DFT-PBEsol gives a kink in the step along [011] on the (100) surface of Ir in Fm3̄m (for the iridium atom having 11 neighbors in a 3.25 Å radius, on the unreconstructed high-index (11 2̄ 1) face with one kink every 8.1 Å and 9.9 Å wide terraces) an outward displacement from the bulk site (normal to the vicinal surface) of 0.05 Å, a mean change in its bond lengths from the bulk of -0.6 % and a centre of its occupied d states (relative to the Fermi level) of -3.70 eV.
r²SCAN on r²SCAN+rVV10 geometries gives a surface Zn atom (bonded to 4 O, and to O of the adsorbate; 2.5 Å below the adsorbate-free surface's top heavy atom) beside reacted CO (turned into CHO2 (with OH from the slab, on In and Zn)) on OH-terminated amorphous InGaZnO₄ (6.9 OH nm⁻²) (θ = 0.86 nm⁻²) (remark: one small patch, and a learned potential made the glass; the surface is metastable, as it has a lower form; other products may be lower) a Bader charge of Zn (ground state) of 1.34 e and a Bader charge of Zn (with the core hole, counting its charge) of 1.95 e.
PBE0-D3(BJ) predicts that the gas-phase reaction LaCl2(OSiMe3) → LaCl2 + OSiMe3 (remark: not checked against measurements) has a bond dissociation enthalpy at 298 K of 543.8 kJ/mol and a reaction entropy at 298 K and 1 bar of 167 J/(mol K).
HSE06 on r²SCAN geometries gives a Ga atom (neighbours O at 1.77 and 1.83 Å; H at 1.75 Å; nearest metal Zn at 2.62 Å; 1.63 Å from the defect) with the most spin in its sphere at an O vacancy holding one H (charge 0; as H on metal; the missing O was bonded to 2 Ga and 1 Zn; nearest metals Ga at 1.6 Å, Ga at 1.9 Å, Zn at 2.5 Å, Zn at 3.0 Å and Zn at 3.3 Å) in amorphous gallium-zinc oxide (1:1 Ga:Zn) (remark: a learned potential made the glass; this form is never the stable one in HSE06) a net s spin on the atom (in its PAW sphere) of 0.110 electrons, a net p spin on the atom (in its PAW sphere) of 0.117 electrons and a net d spin on the atom (in its PAW sphere) of 0.008 electrons.
CCSD(T)//ωB97X-D3(BJ) gives the gas-phase dissociative electron attachment e⁻ + Et2S → CH3CHSCH2CH3⁻ + H (parent molecule: diethyl sulfide) (remark: not checked against measurements) a thermochemical threshold energy at 0 K of 3.41 eV.
HSE06 on r²SCAN+rVV10 geometries predicts that Lu-doped wurtzite GaN with Lu on 16.7% of cation sites ((0001) epitaxial film, biaxial strain of -3%, alloy modelled by one Ga₄₀Lu₈N₄₈ SQS, spatially uniform P reversal passing through hexagonal BN-like layers) (remark: not checked against measurements) has a switching barrier of 556.9 meV per formula unit.
rev-vdW-DF2 predicts that the band of the Al-N stretch of NH2 bonded to Al (mixed with the motion of the slab's own bonds; 2 modes per cell) at the reacting site before the step N-H* + Hf(NEtMe)4 → N-Hf(NEtMe)3* + HNEtMe on AlN(101̄0) fully covered with Al–NH₂ and N–H groups (one adsorbate per top-layer Al or N) (0.9 nm² surface cell) has a mean length of the stretching bonds of 1.844 Å.
DFT (r2SCAN) predicts that an O atom (bonded to 3 Ga at 1.85 to 1.92 Å) (the lower in coupling of 2 such) in amorphous Ga₂O₃ (a-Ga₂O₃) (quenched, defect-free, sample ID 4) (remark: such values missed their lab check; a learned potential made the glass) has a quadrupole coupling C_Q of ¹⁷O of 5.72 MHz and a field-gradient asymmetry η of 0.27.
DFT (r2SCAN) gives Fe on Ga's site at the Ga core of the 30° Shockley partial in GaAs in F4̄3m (Burgers vector 1/6⟨112⟩, line along ⟨110⟩, glide plane (111), core structure: glide set, with its core atoms paired along the line, one defect per 16.0 Å of line) (remark: this method missed its lab check in Si; includes the potential of a charged line, which depends on the cell) a binding energy to the dislocation (positive if they attract, Fermi level 0.18 eV above the valence band) of 0.39 eV and a binding energy to the dislocation (positive if they attract, Fermi level 0.88 eV above the valence band) of 0.13 eV.
r²SCAN+rVV10 predicts that MoCl5 adsorbed on a full inhibitor layer of aniline (bound by aniline + OH* → C6H6N* + H2O; 4.5 per nm²), less one molecule per cell, on amorphous Al₂O₃ surface with an OH density of 7.2 nm⁻² (surface cell area 1.11 nm²) (remark: not checked against measurements; one patch of a glass that a learned potential made; the adsorbed precursor has a lower state, perhaps behind a barrier; the slab has a lower form) has a molecular adsorption energy (negative if bound) of -0.75 eV.
LC-ωPBE-D3(BJ)/SMD//B3LYP-D4 gives the aqueous cleavage of the Ge-Si bond of Ge(OSiH3)3-SiH3 (a cluster model of SiGe under its native oxide) by HF (adduct-free direct pathway, 1 M etchant, 3 added explicit waters) (remark: this method missed its lab check) a Gibbs energy of the reactant complex relative to the separated reactants (25 °C) of 27.8 kJ/mol, a Gibbs energy of the transition state relative to the separated reactants (Ge-F forms, Ge-Si breaks and 4 H transfers, 25 °C) of 199.6 kJ/mol and a Gibbs energy of the product complex relative to the separated reactants (25 °C) of 10.7 kJ/mol.
r²SCAN+rVV10 predicts that a surface Ru atom (bonded to 6 Al and 4 Ru, and to F of the adsorbate; 0.1 Å above the adsorbate-free surface's top heavy atom) beside intact adsorbed CF3 on clean RuAl(110) surface (θ = 1.00 nm⁻²) (remark: at best metastable, as a reacted form is lower) has a shortest bond length Ru-Al of 2.57 Å, a longest bond length Ru-Al of 2.61 Å, a shortest bond length Ru-Ru of 2.91 Å, a longest bond length Ru-Ru of 3.03 Å and a bond length Ru-F (to the adsorbate) of 2.37 Å.